First-principles data

Compound; System; Functional; Remark; ΔEr averaged over coverage from 0 to this value [eV]
initially unpassivated aluminum (110) surface with chlorine adsorbed to an areal density of 2.2 atoms/nm²; reaction HCl(g) → Cl(surface) + 1/2 H2(g), 0.90 nm² surface cell; r2SCAN+rVV10; this method missed its lab check; -1.59